Computed values

1. Fr2MnF5 (P4/mmm): r²SCAN+U nearest-neighbour Mn–F distance 1.87 Å, nearest-neighbour Fr–F distance 3.19 Å
2. Tl2NpI2Br4 (C2/m): r²SCAN+U nearest-neighbour Np–Br distance 2.77 Å, nearest-neighbour Np–I distance 3.01 Å, nearest-neighbour Tl–Br distance 3.40 Å
3. AuAsTe2 (P4/mmm): r²SCAN+rVV10 nearest-neighbour As–Te distance 2.88 Å, nearest-neighbour Au–Te distance 2.88 Å
4. KBeInCl4 (P21/m): r²SCAN+rVV10 nearest-neighbour Be–Cl distance 2.01 Å, nearest-neighbour K–Cl distance 3.06 Å, nearest-neighbour In–Cl distance 3.12 Å
5. FrOsF6 (R-3): r²SCAN nearest-neighbour Os–F distance 1.89 Å, nearest-neighbour Fr–F distance 3.19 Å
6. Cd3Ga2Cl8 (C2/m): r²SCAN+rVV10 nearest-neighbour Cd–Cl distance 2.61 Å, nearest-neighbour Ga–Cl distance 2.72 Å
7. CsPO3 (Pnma): r²SCAN nearest-neighbour P–O distance 1.49 Å, nearest-neighbour Cs–O distance 3.03 Å
8. Sr3Pd2Cu (Pnma): r²SCAN nearest-neighbour Pd–Cu distance 2.56 Å, nearest-neighbour Sr–Cu distance 3.11 Å
9. BaPd4SbAs2 (P4/mmm): r²SCAN nearest-neighbour Pd–As distance 2.57 Å, nearest-neighbour Pd–Sb distance 2.69 Å, nearest-neighbour Ba–As distance 3.44 Å
10. C18H10BrFNNiS10 (P1): r²SCAN+rVV10 nearest-neighbour H–C distance 1.08 Å, nearest-neighbour N–C distance 1.34 Å, nearest-neighbour C–F distance 1.35 Å, NN C–C separation 1.37 Å, nearest-neighbour C–S distance 1.65 Å, nearest-neighbour C–Br distance 1.89 Å
11. NbNiRu2 (P4/mmm): r²SCAN nearest-neighbour Nb–Ru distance 2.67 Å, nearest-neighbour Ni–Ru distance 2.67 Å
12. AgCu3Co4O12 (Im-3): r²SCAN+U nearest-neighbour Cu–O distance 1.84 Å, nearest-neighbour Co–O distance 1.90 Å, nearest-neighbour Ag–O distance 2.54 Å
13. arsenous iodide (R-3): r²SCAN+rVV10 nearest-neighbour As–I distance 2.69 Å
14. C4H8BrNO2 (P212121): r²SCAN+rVV10 nearest-neighbour H–N distance 1.04 Å, nearest-neighbour C–H distance 1.09 Å, nearest-neighbour C–O distance 1.21 Å, nearest-neighbour H–Br distance 2.26 Å
15. NbMoN (P4/nmm): r²SCAN nearest-neighbour Mo–N distance 2.15 Å, nearest-neighbour Nb–N distance 2.20 Å
16. La6AuIn (I4/mmm): r²SCAN nearest-neighbour La–Au distance 3.33 Å, nearest-neighbour La–In distance 3.33 Å, NN La–La separation 3.37 Å
17. monoammine lithium borohydride (Pnma): r²SCAN+rVV10 nearest-neighbour N–H distance 1.02 Å, nearest-neighbour B–H distance 1.22 Å, nearest-neighbour Li–H distance 1.96 Å
18. Ca2Pb3SnTe6 (C2/m): r²SCAN+rVV10 nearest-neighbour Sn–Te distance 3.17 Å, nearest-neighbour Ca–Te distance 3.18 Å, nearest-neighbour Pb–Te distance 3.25 Å
19. KRhSnO4 (Imma): r²SCAN nearest-neighbour Rh–O distance 2.09 Å, nearest-neighbour Sn–O distance 2.09 Å, nearest-neighbour K–O distance 2.37 Å
20. Fe6Ga2N (P4/mmm): r²SCAN nearest-neighbour Fe–N distance 1.92 Å, NN Fe–Fe separation 2.49 Å, nearest-neighbour Fe–Ga distance 2.56 Å
21. AuSc6Se5 (C2/m): r²SCAN nearest-neighbour Au–Sc distance 2.69 Å, nearest-neighbour Sc–Se distance 2.74 Å
22. HfVMn (Imma): r²SCAN NN V–V separation 2.55 Å, nearest-neighbour V–Mn distance 2.56 Å, nearest-neighbour Hf–V distance 2.97 Å
23. PrMnGe (P4/nmm): r²SCAN nearest-neighbour Mn–Ge distance 2.64 Å, nearest-neighbour Pr–Ge distance 3.14 Å
24. Ni14RhCu (Amm2): r²SCAN NN Ni–Ni separation 2.45 Å, nearest-neighbour Ni–Cu distance 2.48 Å, nearest-neighbour Rh–Cu distance 2.48 Å